At the harmonic transition-state theory on rev-vdW-DF2 level, AlI3* → AlI2* + I* on Al/Rh-terminated RhAl(110) with 3.0 preadsorbed PF3 per nm² (1.01 nm² cell) (remark: this method missed its lab check on clean surfaces' barriers; the layer rearranges into a higher form than its reference, and a lower one may exist; no saddle, as the path falls straight to the products; may be too fast, as any rise to the separated fragments isn't counted) shows a log10 of the reaction probability per collision from the gas (300 °C, if the layer doesn't block it) of 0.0.

According to ωB97M-V//r2SCAN+rVV10, the reaction Sn* + 4 F* + 2 Ga(NMe2)3(g) → Sn vacancy + SnF2(NMe2)2(g) + 2 GaF(NMe2)2(g) at a top Sn atom (originally bonded to 5 O and 1 F) on rutile-structured SnO2(110) after surface fluorination to 9.3 F/nm² (1.29 nm² cell) (remark: r2SCAN+rVV10 missed its lab check on which materials etch; sensitive to the slab's thickness) has an overall reaction energy per atom removed of 5.32 eV.

According to HSE06, platinum diffusing interstitially in carbon (No. 227) (path: the lowest for long-range travel, charge 0) (remark: a rival form or path lies close; the same calculation in r2SCAN missed its lab check) has a migration volume (positive if pressure raises the barrier) of 1.1 Å³, a slope of the migration barrier with tensile biaxial strain in the (001) plane (minimum over orientations) of -238 meV/%, a slope of the migration barrier with tensile biaxial strain in the (001) plane (maximum over orientations) of 137 meV/%, a slope of the migration barrier with tensile strain under uniaxial stress along [110] (minimum over orientations) of -276 meV/% and a slope of the migration barrier with tensile strain under uniaxial stress along [110] (maximum over orientations) of 193 meV/%.

At the r2SCAN level, an O atom (neighbours Ga at 1.83 Å (which has 5 O), Ga at 1.99 Å (6 O), In at 2.14 Å (5 O), In at 2.36 Å (5 O); 2.85 Å from the defect) at an O vacancy (charge 0; the missing O was bonded to 4 In; nearest metals In at 1.7 Å, In at 2.3 Å, In at 2.6 Å, In at 2.7 Å and Ga at 2.9 Å) in amorphous In-Ga-O with In:Ga = 3:1 (remark: not checked against measurements; a learned potential made the glass; it may ionize in a larger cell; with the core hole its sign may differ) shows an initial-state O 1s binding-energy shift (relative to its element's mean in the defect-free film) of 0.32 eV and an initial-state O 1s binding-energy shift (relative to the same atom without the defect) of 0.31 eV.

According to r2SCAN-D4/SMD//B3LYP-D4, Si-O bond breaking by H2F3⁻(aq) in SiO2 modeled as a Si(OH)F2-OSi(OH)3 cluster (3 further explicit waters, etchant at 1 mol/L, an alternative to the lowest path found, associative path) (remark: this method missed its lab check) has a Gibbs energy barrier at 25 °C (largest rise from the reactants or any minimum reached first) of 29.4 kJ/mol.

At the DD-r2SCAN level, the Nb_Mg defect in periclase (magnesium oxide) (net spin 2 μB at charge +1 and 3 μB at charge 0) shows a transition level above valence band (+1/0) of 5.68 eV and a transition level below conduction band (+1/0) of 2.95 eV.

According to TASK on r2SCAN geometries, Pmc21 MgZnO2 doped with 2.6×10^21 cm^-3 Nb on Mg sites (12.5% substitution) (ordered alloy, periodic array of neutral dopants, at the undoped r2SCAN lattice, no spin-orbit coupling) (remark: not checked against measurements) has a Fermi level above the conduction band edge (undoped host with as many electrons in jellium) of 1.511 eV.

At the LAK on r2SCAN geometries level, an O atom (bonded to 2 In and 2 Zn; 3.10 Å from the defect) at an O vacancy holding one H (charge +1; as H on metal; the missing O was bonded to 2 In and 2 Zn; nearest metals Zn at 2.0 Å, In at 2.1 Å, In at 2.1 Å, Ga at 3.7 Å and Ga at 3.7 Å) in amorphous InGaZnO_x (In/Ga/Zn molar ratio 5/1/6) (remark: such values missed their lab check; a learned potential made the glass; includes a lasting rearrangement of the glass) shows a quadrupole coupling C_Q of ¹⁷O of 1.96 MHz.

At the r2SCAN level, the Sr_Zr–Ti_Zr complex in monoclinic zirconia (charge -2, atom: Ti with 6 O at 1.78 to 2.19 Å, part of the defect) shows a Bader charge of Ti (ground state) of 2.29 e.

According to binary-encounter-Bethe (BEB) theory on G0W0 levels//ωB97X-D3(BJ), gaseous Si(CF3)Cl3 (name: trichloro(trifluoromethyl)silane) (remark: not checked against measurements) has an electron-impact ionization rate coefficient (Maxwellian electrons, kT = 2 eV) of 1.3e-16 m³/s, an electron-impact ionization rate coefficient (Maxwellian electrons, kT = 3 eV) of 1.6e-15 m³/s, an electron-impact ionization rate coefficient (Maxwellian electrons, kT = 5 eV) of 1.4e-14 m³/s and an electron-impact ionization rate coefficient (Maxwellian electrons, kT = 10 eV) of 9.2e-14 m³/s.

At the PBEsol on r2SCAN geometries level, the recoil ejection of Cu from the surface of initially adsorbate-free Cu(111) slab with H added at an areal density of 6.1 nm⁻² (kick along the outward normal to the Cu atom, which has 9 Cu-Cu and 2 Cu-H bonds to the surface and lies 0.94 Å below the highest atom, 0.66 nm² cell at 0 K) (remark: the same calculation in r2SCAN missed its lab check on differences between elements' cohesive energies) shows a frozen-atom removal energy (to take neutral Cu far away with every atom frozen) of 5.33 eV.

According to harmonic transition-state theory on rev-vdW-DF2, the reaction Ir(C2H4)2(Cp)* → Ir(C2H4)(Cp)* + C2H4* on Ir(211) precovered with 4.4 CO per nm² (1.82 nm² cell) (remark: this method missed its lab check on clean surfaces' barriers; an adsorbate's ring lies on the surface, and has nearly left its metal; the barrier may be far too high, as the path may not begin at the reactant's lowest pose) has a log10 of the forward rate constant in s⁻¹ (200 °C) of 2.0, a log10 of the forward rate constant in s⁻¹ (300 °C) of 3.7, a log10 of the forward rate constant in s⁻¹ (400 °C) of 4.9 and a log10 of the backward rate constant in s⁻¹ (300 °C, per site at unit coverages) of -4.9.

According to harmonic transition-state theory on r2SCAN+rVV10//rev-vdW-DF2, the reaction Zr(CH3NCH2)(N(CH3)2)2(Cp)* → Zr(N(CH3)2)2(Cp)* + CH3NCH2* on Al-terminated D023-ZrAl3(110) (remark: the same calculation in rev-vdW-DF2 missed its lab check on barriers) has a log10 of the forward rate constant in s⁻¹ (200 °C) of 5.5, a log10 of the forward rate constant in s⁻¹ (300 °C) of 6.7, a log10 of the forward rate constant in s⁻¹ (400 °C) of 7.5 and a log10 of the backward rate constant in s⁻¹ (300 °C, per site at unit coverages) of 2.3.

According to HSE06, an O atom (bonded to 2 Si at 1.65 Å with an angle of 149°; 3.5 Å from the defect's centre; 0.2 Å into the Si from the interface) at an O vacancy (charge 0; 2.8 Å into the amorphous Al2O3 from the interface) in a stack of Al2O3/Si(001) (remark: one small model of the interface) has an intrinsic-atomic-orbital (IAO) charge of O (ground state) of -0.89 e.

At the r2SCAN+rVV10 level, the reaction Y-O-H* + SiCl4 → Y-O-SiCl3* + HCl (next cycle's ligand exchange; following O-H* + YCp3 → O-Y(C5H5)2* + CpH and then O-Y(C5H5)2* + H2O → O-Y(C5H5)(OH)* + CpH and then O-Y(C5H5)(OH)* + H2O → O-Y(OH)2* + CpH; the grafted Y is bonded to three O and one OH of the surface) on OH-terminated α-cristobalite SiO2(101) with 4.9 OH nm⁻² as single silanols (1.63 nm² cell) (remark: a surface group had already gained or lost an atom, unlike in the equation; the starting fragment isn't quite the equation's) shows a highest occupied level of the slab (before the step, relative to vacuum) of -6.86 eV, a lowest unoccupied level of the slab (before the step, relative to vacuum) of -1.23 eV, a highest occupied level of the slab (after the step, with any gaseous product gone, relative to vacuum) of -7.52 eV and a lowest unoccupied level of the slab (after the step, with any gaseous product gone, relative to vacuum) of -1.45 eV.

At the RPBE//rev-vdW-DF2 level, the reaction HCOOH* → CHOH* + O* on Ru(10-15) precovered with 1.2 dmbd per nm² (1.69 nm² cell, dmbd: 2,3-dimethylbutadiene) (remark: the clean surface was searched harder than the layer; the clean surface's cell may differ in width) shows an energy of the transition state less that on the clean surface, both relative to the gas of -0.08 eV.

According to HSE06, the Ir_Si defect in 4H-silicon carbide (4H polytype, charge -1, spin 1, on the hexagonal site of Si, about Cs symmetry, nucleus: Ir with 4 C at 2.01 to 2.08 Å, part of the defect and with the most spin) (remark: transition-metal guests' couplings missed their lab check; the ground state is unsure; much of the isotropic part may be the PAW potential's error; the PAW potential made test molecules' isotropic parts too large; the orbital term is left out, and may be large; the isotropic part lacks core polarization; in a test radical the isotropic part was over 25% off the all-electron value) has an isotropic ¹⁹³Ir hyperfine coupling a of -29.5 MHz.

According to HSE06, O-vacancy defect in an a-Sn-Zn-O film composition of Sn:Zn = 2:1 (atomic) (mean over 4 sites with 2 Sn + 1 Zn around the O site) (remark: a learned potential made the glass; probably too shallow; leaves out levels buried in the valence band; some of its traps are shallow in r2SCAN, and may ionise in a larger cell) has a filled Kohn-Sham defect level relative to the conduction band minimum (charge 0) of -1.20 eV.

At the harmonic transition-state theory on rev-vdW-DF2 level, the reaction WCl* → W* + Cl* on Si-terminated tetragonal WSi2(112) precovered with 14.5 O per nm² (1.24 nm² cell) (remark: this method missed its lab check on clean surfaces' barriers; the surface itself rearranges; the layer rearranges into a higher form than its reference, and a lower one may exist; an adsorbed state may be short-lived; the layer has a lower arrangement that the search missed; the barrier may be too high, as the path starts above the reactants' lowest state; may include a further rebuilding of the surface; no saddle, and the path may rise further) shows a log10 of the backward rate constant in s⁻¹ (300 °C, per site at unit coverages) of -4.5.

At the r2SCAN level, a Ga atom (neighbours O at 1.83, 1.85 and 1.85 Å; nearest metal Ga at 2.81 Å; 3.41 Å from the defect) with the most spin in its sphere at an O vacancy holding one H (charge 0; as H on metal; the missing O was bonded to 2 Ga and 1 Zn; nearest metals Ga at 1.6 Å, Zn at 1.8 Å, Ga at 3.0 Å, Zn at 3.3 Å and Ga at 3.4 Å) in amorphous Ga-Zn-O with Ga:Zn = 2:1 (remark: a learned potential made the glass; this form is never the stable one in HSE06) shows a net s spin on the atom (in its PAW sphere) of 0.073 electrons, a net p spin on the atom (in its PAW sphere) of 0.092 electrons and a net d spin on the atom (in its PAW sphere) of 0.013 electrons.

According to r2SCAN, the recoil ejection of S from the surface of reconstruction of clean monoclinic HfO2(001) in which S was then put in place of O at 2.8 per nm² (kick along the outward normal to the S atom, which has 2 S-Hf bonds to the surface and is outermost, 1.06 nm² cell at 0 K) has a mean length of its S-Hf bonds to the surface (before the kick) of 2.49 Å, a Bader charge of the kicked S (before the kick) of -1.15 e and a mean Bader charge of the Hf bonded to it (before the kick) of 2.49 e.

According to HSE06 on r2SCAN geometries, an In atom (bonded to 5 O; 3.29 Å from the defect) at interstitial H (charge -1; as H on metal; nearest metals Ga at 1.7 Å, Ga at 1.8 Å, Ga at 2.7 Å, Ga at 3.2 Å and Ga at 3.2 Å) in amorphous In-Ga-O with In:Ga = 1:5 (remark: such values missed their lab check, which had only other elements; a learned potential made the glass; usually not the lowest form at this charge) has a quadrupole coupling C_Q of ¹¹⁵In of -183 MHz.

At the LAK + defect scattering theory level, the N_i–V_Y complex in yttrium monosilicide (No. 63) (in a hole beside the vacant site) (remark: not checked against measurements; probably only metastable against splitting into two defects) shows a residual resistivity in the dilute limit (averaged over directions) of 81.4 μΩ cm per at.%.

At the r2SCAN+rVV10 level, the etch step (*Ge)(*GeH)2Ge• + CHF3(g) → (*Ge)(*GeH)2GeF + CHF2(g) (the dangling bond taking F from CHF3) on H-Ge(110) surface with each top Ge atom singly terminated (1.36 nm² cell) shows a Ge-F distance at the transition state (a bond that the reaction forms) of 2.05 Å, a F-C distance at the transition state (a bond that the reaction breaks) of 1.82 Å and a lower bound on the transition state's imaginary frequency of 599 cm-1.

According to LDA, P21/c-phase ZrO2 with 3.12% of cation sites La, 3.12% of cation sites Sc and 1.56% of O sites vacant to compensate charge (stress-free, one quasi-random Zr30LaScO63 cell) (remark: not checked against measurements) has an energy relative to the polar Pca21 phase of -24.9 meV per formula unit.

At the PW6B95-D3(BJ)//ωB97X-D3(BJ) level, the gas-phase protolysis MoCl4 + CH3SH → Mo(CH3S)Cl3 + HCl (remark: the same calculation in ωB97M-V missed its lab check on transition metals' reaction enthalpies) shows a reaction enthalpy at 298 K of 10.0 kJ/mol.

At the ωB97X-D3(BJ) level, the prereaction complex for gas-phase formation of Si(OCH3)(OH)3 and CH3OH from Si(OCH3)2(OH)2 and H2O by protonolysis (singlet) shows a Si-O distance (bond that the reaction breaks) of 1.65 Å, a Si-O Mayer bond order (bond that the reaction breaks) of 1.09, a H-O distance (bond that the reaction breaks) of 0.98 Å, a H-O Mayer bond order (bond that the reaction breaks) of 0.97, a Si-O distance (bond that the reaction forms) of 3.40 Å and a Si-O Mayer bond order (bond that the reaction forms) of 0.04.

At the HSE06 level, the Au_Ga defect in zinc-blende gallium arsenide (net spin 2 μB at charge 0 and 1 μB at charge -1) (remark: the spin is unsure; such values missed their lab check) shows a relaxation energy (charge 0, from the geometry of charge -1) of 0.11 eV, a Huang Rhys factor (charge 0, from the geometry of charge -1) of 9.2, an effective phonon energy (charge 0, along the 0/-1 configuration coordinate) of 11 meV, a relaxation energy (charge -1, from the geometry of charge 0) of 0.12 eV, a Huang Rhys factor (charge -1, from the geometry of charge 0) of 9.4 and an effective phonon energy (charge -1, along the 0/-1 configuration coordinate) of 11 meV.

At the LAK on r2SCAN geometries level, a Ga atom (bonded to 4 O; 3.17 Å from the defect) at an O vacancy (charge 0; the missing O was bonded to 3 Ga; nearest metals Ga at 1.6 Å, Ga at 1.7 Å, Ga at 1.8 Å, Ga at 3.2 Å and Ga at 3.4 Å) in amorphous Ga2O3 (remark: such values missed their lab check; a learned potential made the glass; the sign means little, as η is near 1) shows a quadrupole coupling C_Q of ⁷¹Ga of 15.0 MHz.

According to PBEsol on HSE06 geometries, the Cd_Ga–S_N complex in hexagonal gallium nitride (charge +1, spin 1/2, about C1 symmetry) has a net spin on all the Cd atoms of 0.03 electrons, a net spin on all the Ga atoms of 0.01 electrons, a net spin on all the N atoms of 0.95 electrons and a net spin on all the S atoms of 0.01 electrons.

At the HSE06 on r2SCAN geometries level, an In atom (bonded to 6 O at 2.10 to 2.31 Å) in amorphous InGaZnO_x (In/Ga/Zn molar ratio 5/1/3) (defect-free, quenched sample 5) (remark: such values missed their lab check, which had only other elements; a learned potential made the glass) shows a quadrupole coupling C_Q of ¹¹⁵In of -141 MHz.

At the PBEsol on rescaled r2SCAN geometries level, a free-standing 0.42 nm diameter [111] nanowire of TaN (Fm-3m) (10 atoms per repeat, as Ta5N5) (remark: not checked against measurements) shows an excess energy over the bulk crystal (0 K) of 1.767 eV/atom and an excess energy per nominal surface area (0 K) of 2.83 J/m².